Computed values

Crystal & Case & Functional & Remark & Result \\
\hline
free-standing fluorite (Fm-3m) CeO$_2$(100) slab with 6 cation layers & both in-plane lattice parameters strained by +2%, bare faces & r2SCAN+rVV10 & not checked against measurements & mean Bader charge of the cations in cation layer 1, counted inward from the surface and averaged over the two faces 2.33 e; mean Bader charge of the cations in cation layer 2, counted inward from the surface and averaged over the two faces 2.38 e; mean Bader charge of the cations in cation layer 3, counted inward from the surface and averaged over the two faces 2.38 e \\
a free-standing (0001) film of 2 cation layers cut from wurtzite (P63mc) AlN & 2×2 cell, with 3 × (OH⁻ added on the positive face and H⁺ added on the negative face) per 33 Å² cell & r2SCAN+rVV10 & not checked against measurements; it may have no barrier to the lower form; only metastable & mean QTAIM charge of the cations in cation plane 1 from the surface at the positive end of the polarization 2.43 e; mean QTAIM charge of the cations in cation plane 2 from the surface at the positive end of the polarization 2.41 e \\
vacuum-separated Hf$_{0.5}$Zr$_{0.5}$O$_2$ (210) slab containing 8 cation planes and constructed from the antipolar orthorhombic structure (space group Pbca) & indexed with a = 10.0 Å, b = 5.2 Å, c = 5.1 Å, alternating Hf/Zr layers, coverage of 3 H$_2$O per 73 Å² surface cell on each side & r2SCAN+rVV10 & not checked against measurements; sensitive to the arrangement of H & mean Bader charge of the cations in cation layer 1 from the higher-vacuum-level face 2.66 e; mean Bader charge of the cations in cation layer 2 from the higher-vacuum-level face 2.68 e; mean Bader charge of the cations in cation layer 3 from the higher-vacuum-level face 2.67 e; mean Bader charge of the cations in cation layer 4 from the higher-vacuum-level face 2.67 e; mean Bader charge of the cations in cation layer 5 from the higher-vacuum-level face 2.67 e; mean Bader charge of the cations in cation layer 6 from the higher-vacuum-level face 2.67 e \\
a free-standing (110) film of 4 cation layers cut from rutile (P42/mnm) SnO2 & 2×1 cell, with 1 × (O replaced by 2 F) on each face per 43 Å² cell & r2SCAN+rVV10 & not checked against measurements & mean Bader charge of the cations in cation layer 1, counted inward from the surface and averaged over the two faces 2.59 e; mean Bader charge of the cations in cation layer 2, counted inward from the surface and averaged over the two faces 2.60 e \\